Q: What does DFT (r2SCAN) give for CaAs2Se4 (No. 123)?
A: The net spin moment is 0.00 μB per atom.

Q: What does DFT (r2SCAN) give for Na3NbO4 (No. 217)?
A: The volumetric mass density is 3.89 g/cm^3, the energy relative to competing phases is -102 meV atom⁻¹ and the atomization energy per atom is 5.06 eV atom⁻¹.
In experiments on Na3NbO4 (cubic), the density is 3.83 g/cm³.